DFT results

formula & space group & case & theory & calculated band gap [eV] \\
\hline
Al₂InBN₄ & P4̄2m & 10 GPa & HSE06 & 3.58 \\